Computed values

When TiWN (Imma, #74) is calculated with GGA-PBEsol, the DOS within ~0.2 eV of E_F is 0.512 states/eV per atom, the Hill shear modulus is 131.0 GPa, the Young's modulus (Voigt–Reuss–Hill average) is 338.8 GPa, the Drude plasma energy ħω_p averaged over directions is 4.163 eV, the direction-averaged resistivity scaling figure of merit (ρ_0λ) is 12.13 10⁻¹⁶ Ω m² and the Poisson's ratio from the Hill-averaged bulk and shear moduli is 0.293.